DFT results

formula & space group & case & method & remark & result \\
\hline
SiClF$_{2}$(ads) → SiClF(ads) + F(ads) on Si-terminated C54-phase TiSi$_{2}$(111) & - & - & harmonic transition-state theory on r2SCAN+rVV10//rev-vdW-DF2 & the same calculation in rev-vdW-DF2 missed its lab check on barriers & log10 k$_{f}$(200 °C) in s⁻¹ 7.1; log10 k$_{f}$(300 °C) in s⁻¹ 8.1; log10 k$_{f}$(400 °C) in s⁻¹ 8.8; log10 of the site-normalized backward rate constant in s⁻¹ at unit coverages, 300 °C 11.8 \\
amorphous In-Ga-Zn oxide (In:Ga:Zn = 5:1:3) & - & In atom (bonded to 6 O; 3.85 Å from the defect) at interstitial H (charge -1; as H on metal; nearest metals Zn at 1.7 Å, In at 1.8 Å, Zn at 2.6 Å, Zn at 3.1 Å and Ga at 3.2 Å) & r2SCAN & not checked against measurements; a learned potential made the glass; usually not the lowest form at this charge; without the cell's charged background, about 0.2 eV higher per unit of positive charge; with the core hole its sign may differ & initial-state indium 1s core-electron binding energy minus its mean value in the film without defects -0.22 eV; In 1s binding energy shift in the initial-state approximation, relative to the same atom without the defect -0.37 eV \\
monolayer ZrSe$_{2}$ on monolayer GaSe in parallel alignment, on sliding from AbbA BcA to AbbA CaB registry & - & stacking listed bottom to top, anions in uppercase, layers strained to a common in-plane lattice constant & rev-vdW-DF2 & not checked against measurements; sensitive to the choice of valence shells & interlayer binding energy (in AbbA BcA stacking) 17.98 meV/Å²; sliding barrier (out of AbbA BcA stacking) 22.88 meV per unit cell; sliding barrier per area (out of AbbA BcA stacking) 1.853 meV/Å²; sliding barrier (out of AbbA CaB stacking) 6.80 meV per unit cell; peak interlayer shear stress (out of AbbA BcA stacking) 363 MPa \\
wurtzite GaN with a Sc cation site fraction of 16.7% and every dopant column along c fully occupied & - & Ga$_{40}$Sc$_{8}$N$_{48}$ supercell, cell shape and volume relaxed to zero stress & PBEsol & - & unit-cell edge length a 3.240 angstrom; c-axis lattice constant 5.194 angstrom \\
copper (Cu) & Fm$\bar{3}$m & [1$\bar{1}$2] step on the (110) surface, non-reconstructed (11 9 $\bar{1}$) vicinal slab, 1 ML step height, 10.3 Å terrace width & PBEsol & rough, as it depends on the slab's thickness; such dipoles came out smaller than the few measured ones & electric dipole moment of one repeat length of step (positive for work function change ΔΦ < 0) 0.006 D \\
α-quartz silica & P3$_{2}$21 & O–Ge defect pair (O$_\text{i}$–Ge$_\text{Si}$), charge +2, spin 1, about C1 symmetry, nucleus: Ge with 4 O at 1.69 to 1.91 Å, part of the defect, 3.3 Å from the atom with the most spin & DD-PBE0 on HSE06 geometries & the isotropic part lacks core polarization & ⁷³Ge Fermi contact hyperfine interaction 0.20 MHz; uniaxial part (A∥ − A$_{iso}$)/2 of the Ge-73 hyperfine tensor -0.07 MHz \\
gaseous SiHI2⁻ & - & singlet, anion of: diiodosilyl radical & ωB97X-D3(BJ) & - & Si–H distance 1.520 angstrom; Si(center)–I(ligand) distance 2.586 angstrom; bond angle ∠(H–Si–I) 92 °; angle I-Si-I 99 ° \\
a-Si:H (10% H, H$_{12}$Si$_{108}$ cell) & - & reaction Si-Si + H2 → Si-H + H-Si of one molecule with one Si-Si bond, for a typical Si–Si bond of 2.36 Å, with 4 Si neighbors on the attacked atom and 4 on the leaving atom, whose other bonds make angles of 88°, 102° and 111° with this bond & PBE0-D3(BJ) on r2SCAN+rVV10 geometries & barely checked against measurements; a learned potential made the glass; other bonds change too; some cells of the glass have a lower form; probably about 0.2 eV too low, to judge by coupled cluster on molecules & reaction barrier measured from the free molecule and the empty glass 1.91 eV \\
HfVSi & P4/nmm & r²SCAN geometry & r2SCAN + Boltzmann transport with a constant mean free path & not checked against measurements & [ρ(B) − ρ(0)]/ρ(0) (orbital, B ⊥ J, mean of three axes, Bλ = 100 T nm) 1.1 %; [ρ(B) − ρ(0)]/ρ(0) (orbital, B ⊥ J, mean of three axes, Bλ = 1000 T nm) 27 %; orbital contribution to the longitudinal magnetoresistance at Bλ = 100 T nm, averaged over x, y and z 0.27 %; orbital contribution to the longitudinal magnetoresistance at Bλ = 1000 T nm, averaged over x, y and z 6.2 % \\
wurtzite AlN with Ca on 16.7% of the cation sites and Ti on 16.7% of the cation sites & - & (0001) film at -1% biaxial strain, one quasi-random Al32Ca8Ti8N48 cell & r2SCAN & not checked against measurements & κ$_{⊥}$ (static, perpendicular to c, fixed strain) 10.05; static k value along c at fixed strain 12.69 \\
the gas-phase reaction ZrI → Zr + I & - & - & a collision-limit estimate on PBE0-D3(BJ) & not checked against measurements; spin-orbit coupling is treated only roughly; a ground state's spin is unsure & log10 k$_{∞}$ (s⁻¹), upper bound, 200 °C -24.1; log10 k$_{∞}$ (s⁻¹), upper bound, 300 °C -17.4; log10 k$_{∞}$ (s⁻¹), upper bound, 400 °C -12.7 \\
aluminum arsenide (AlAs) & - & Hf atom occupying an Al lattice site, charge state +1, free-carrier scattering neglected & HSE06 (partly with r2SCAN force constants) + T-matrix and Boltzmann transport & the same calculation in r2SCAN missed its lab check on dopants that give free carriers; the defect's scattering is probably a little low & critical defect concentration for a 10% drop in κ$_{L}$ at 300 K 1.4e+18 per cm³; critical defect concentration for a 50% drop in κ$_{L}$ at 300 K 2.4e+19 per cm³ \\